Simulation summary

Within HSE06, of the electrons alone, at long wavelengths, Ti4Ag3Li5O12 (C2/m) is found to have a birefringence of 0.213 and a refractive index of 2.229.

ZnZrPN (P3m1) was studied in r2SCANh, of the electrons alone, at long wavelengths, where its birefringence equals 0.780 and its refractive index equals 3.515.

Within HSE06, of the electrons alone, at long wavelengths, TeO2 (I41md) is found to have a birefringence of 0.340 and a refractive index of 1.970. When TeO2 (phase not stated) is measured, the refractive index is 2.279 (linear index). When TeO2 (tellurite, Pbca) is measured, the size of the birefringence is 0.35 (single crystal, at 671 nm).

Within HSE06, of the electrons alone, at long wavelengths, TiCuLiO3 (R3c) is found to have a birefringence of 0.126 and a refractive index of 2.326.

BaTiO(BO3)F (P1) was studied in r2SCAN, of the electrons alone, at long wavelengths, where its birefringence equals 0.109 and its refractive index equals 1.839.

InBiTl2Se4 (R-3m) was studied in r2SCAN, of the electrons alone, at long wavelengths, where its birefringence equals 0.216 and its refractive index equals 3.648.

hexagonal lithium peroxide was studied in r2SCAN, of the electrons alone, at long wavelengths, where its birefringence equals 0.309 and its refractive index equals 1.700.

TaGa2LiN4 (Pc) was studied in r2SCAN, of the electrons alone, at long wavelengths, where its birefringence equals 0.110 and its refractive index equals 2.326.

rhombohedral barium titanate was studied in r2SCAN, of the electrons alone, at long wavelengths, where its birefringence equals 0.111 and its refractive index equals 2.286. In experiments on BaTiO3 (perovskite), the refractive index is 2.4 (optical). In experiments on BaTiO3 (tetragonal, P4mm), the size of the birefringence is 0.072 (single crystal, at 546.1 nm).

GeO4Se (Pnma) was studied in r2SCAN, of the electrons alone, at long wavelengths, where its birefringence equals 0.146 and its refractive index equals 1.910.

Within HSE06, of the electrons alone, at long wavelengths, TaHfO3N (P2_1) is found to have a birefringence of 0.106 and a refractive index of 2.345.

Within r2SCAN, of the electrons alone, at long wavelengths, SiO2 (I-42d) is found to have a birefringence of 0.003 and a refractive index of 1.466. Experiment gives SiO2 (phase not stated) a size of the birefringence of 0.009. Experiment gives SiO2 (quartz) a refractive index of 1.544 (white light).

NdGeTaO6 (P312) was studied in r2SCANh, of the electrons alone, at long wavelengths, where its birefringence equals 0.125 and its refractive index equals 1.968.

HfPr2As2F4 (P-3m1) was studied in r2SCAN, of the electrons alone, at long wavelengths, where its birefringence equals 1.186 and its refractive index equals 3.145.

wurtzite copper(I) chloride (P6_3mc) was studied in r2SCAN, of the electrons alone, at long wavelengths, where its birefringence equals 0.051 and its refractive index equals 2.112. Experimentally, CuCl (phase not stated) has a refractive index of 1.97 (printed as n_e).

tetragonal lithium lutetium fluoride was studied in r2SCAN, of the electrons alone, at long wavelengths, where its birefringence equals 0.028 and its refractive index equals 1.510. In the lab, it shows a refractive index of 1.494 (scheelite, at 632.8 nm, along c, 300 K).

LuB3O6 (Cc) was studied in r2SCAN, of the electrons alone, at long wavelengths, where its birefringence equals 0.114 and its refractive index equals 1.707.

Within r2SCAN, of the electrons alone, at long wavelengths, SnTiF6 (Cc) is found to have a birefringence of 0.079 and a refractive index of 1.704.

AuSiAs (R3m) was studied in HSE06+D3, of the electrons alone, at long wavelengths, where its birefringence equals 0.195 and its refractive index equals 3.310.

Within PBE0, of the electrons alone, at long wavelengths, orthorhombic cesium perrhenate is found to have a birefringence of 0.009 and a refractive index of 1.526.

SrAl2O4 (C2) was studied in r2SCAN, of the electrons alone, at long wavelengths, where its birefringence equals 0.021 and its refractive index equals 1.662. As measured, SrAl2O4 (P21) has a refractive index of 1.663 (at 589 nm, greatest principal value).

Within r2SCAN, of the electrons alone, at long wavelengths, Mg3Li2Ge2Te6 (R-3m) is found to have a birefringence of 0.440 and a refractive index of 3.390.

CsBaHfNbO6 (F-43m) was studied in r2SCAN, of the electrons alone, at long wavelengths, where its birefringence equals 0.000 and its refractive index equals 2.242.

Within r2SCANh, of the electrons alone, at long wavelengths, Ta4TlLi4Cs7O16 (P1) is found to have a birefringence of 0.023 and a refractive index of 1.696.